{"compound": "matlockite-type SrFCl", "method": "r²SCAN", "calculated VBM–CBM gap [eV]": 6.51}
{"compound": "orthorhombic Ni6In2BiSb", "space_group": "Pmm2", "system": "under biaxial strain of +0.5% in the (100) plane", "method": "PBEsol", "calculated VBM–CBM gap [eV]": 0.00}
{"compound": "cubic BaSrZrSnO6", "space_group": "F-43m", "method": "r²SCAN", "calculated VBM–CBM gap [eV]": 5.01}
{"compound": "AuSi2N3", "space_group": "Cmc21", "system": "+1.2% biaxial strain in the (100) plane", "method": "PBEsol", "calculated VBM–CBM gap [eV]": 1.75}